compound, symmetry, system, functional, remark, result
reaction Ti(N(CH3)2)3(Cp)* → Ti(cyclo[CCHCHCHCH])(N(CH3)2)3* + H* on Si-terminated C54-TiSi2(111) precovered with 2.8 (Cp) per nm², -, 1.82 nm² cell, optB88-vdW//rev-vdW-DF2, the same calculation in rev-vdW-DF2 missed its lab check on clean surfaces' barriers, reaction barrier measured from the adsorbed reactant 1.61 eV; transition-state energy referenced to the vapour-phase reactant 0.66 eV
the aqueous cleavage of the Si-O bond of Si(OH)F2-OSiH3 (a cluster model of SiO2) by H3PO4, -, "no further explicit waters, etchant at 1 mol/L, associative path", LC-ωPBE-D3(BJ)/SMD//B3LYP-D4, this method missed its lab check, Gibbs free energy of activation ΔG‡ at 25 °C for the greatest climb from the reactants or any previously reached minimum 53.8 kJ mol⁻¹; log10 of the reaction rate per bond in 1/s from the Eyring equation at 25 °C with 1 M etchant 3.4
"vacant O site with 2 N occupying 2 adjacent O sites, near the amorphous Al2O3/amorphous InGaZn4O7 interface", -, 0.1 Å into the amorphous Al2O3 from interface 1, HISS, one site in one model; shallow levels aren't counted; involves a charge at which two N have bonded as N2 or its anion; the defect moves or rebonds away from this site; includes a wider rearrangement of the stack, energetically favored charge state with the Fermi level at the top of the valence band of amorphous InGaZn4O7 6 e
amorphous In-Ga-O with In:Ga = 1:1, -, "Ga atom (bonded to 4 O at 1.83 to 1.88 Å) (the 2nd highest in coupling of 3 such), defect-free, quenched sample 8", LAK on r²SCAN geometries, such values missed their lab check; a learned potential made the glass, NQCC C_Q for Ga-71 17.1 MHz
adsorbate-free cubic-phase TaN(100) with structural distortion, -, "surface Ta atom (bonded to 5 N, and to C of the adsorbate; 0.6 Å below the adsorbate-free surface's top heavy atom) beside intact adsorbed CF3COOH, coverage 0.65 per nm²", RPBE ΔSCF on r²SCAN+rVV10 geometries, "its lab check passed, but had no case like this; the thin slab distorts; the surface is metastable, as it has a lower form; the slab is probably too thin, so it may be 0.4 eV off", XPS chemical shift of Ta 4f7/2 from the substrate component -0.50 eV
interstitial-type O defect near the boundary of non-crystalline HfO2 on non-crystalline InGaZn4O7, -, "1.0 Å into the amorphous InGaZn4O7 from interface 2, bonded to 2 O at charge +2, bonded to 2 Hf + 1 Zn at charge -2", r²SCAN, one site in one model; the defect moves or rebonds away from this site; the same calculation in HSE06 missed its lab check, effective U for charge state +1 -0.59 eV
cubic Y2O3, Ia-3, "Al on Y's site next to interstitial O, charge +2, C1 symmetry, local vibrational mode: the 3rd highest of 3", r²SCAN, may lie within the host's longitudinal optical band, kinetic energy distribution (KED) fraction for the Al atom in the defect 0.26; KE(O)/KE(mode) for O at 1.84 Å from defect Al (higher ratio of 2 such atoms) 0.17; kinetic energy distribution (KED) fraction for the O atom in the defect 0.14; kinetic energy distribution (KED) fraction for the more weakly contributing of 2 O atoms located 1.84 Å from the defect Al 0.14; fraction of the mode's kinetic energy on one O atom 1.46 Å from the defect O atom 0.07; fraction of the mode's kinetic energy on one O atom 1.45 Å from the defect O atom 0.07
monoclinic HfO2, -, "complex formed by hafnium-site lanthanum and hafnium-site indium, charge -1, spin 1/2, about C1 symmetry, nucleus: Hf with 7 O at 2.05 to 2.21 Å, 2.18 Å from the atom with the most spin", DD-PBE0 on HSE06 geometries, this charge is never the stable one; the isotropic part lacks core polarization, isotropic hyperfine coupling constant of ¹⁷⁷Hf -8.75 MHz; axial part (A∥ − A_iso)/2 of the ¹⁷⁷Hf hyperfine tensor -0.43 MHz
fluorinated hexagonal (wurtzite) ZnO(10-10) with a surface F density of 11.9 nm⁻², -, "surface O atom (bonded to Zn, and to Mo of the adsorbate; 0.9 Å above the adsorbate-free surface's top heavy atom) beside intact adsorbed MoF6, coverage 0.75 per nm²", r²SCAN on r²SCAN+rVV10 geometries, "the surface is metastable, as it has a lower form; partly dissociated, with a bond stretched by over 18%; at best metastable, as a reacted form is lower; a bond of the surface opens", O Bader charge (ground state) -0.79 e
low-cristobalite SiO2(101) (single-silanol coverage: 4.9 nm⁻²), -, "band of the O-C stretch of CH3 bonded to O (the higher in wavenumber of 2 such; one mode per cell) at the reacting site after the step O-Hf(OMe)3* → O-HfH(OMe)2* + H2C=O (earlier: Hf(OMe)4 monomer binds at O-H and loses OMe as MeOH), 1.6 nm² cell", GGA-PBEsol, such values missed their lab check in r2SCAN+rVV10; another conformer than in r2SCAN+rVV10; the product may have lower forms, harmonic vibrational frequency 1111 1/cm
the gas-phase protolysis SiH(CH3)3 + H2 → SiH2(CH3)2 + CH4, -, -, ωB97X-D3(BJ), -, activation entropy at 298 K and 1 bar relative to the separated reactants on the singlet surface -111.5 J/(mol K); vibrational zero-point component of Δ‡H on the singlet PES referenced to the separated reactants 11.4 kJ mol⁻¹
gaseous MoCl5(hmds), -, name: (bis(trimethylsilyl)amido)pentachloromolybdenum, ωB97M-V without VV10//ωB97X-D3(BJ), -, dipole moment 7.14 D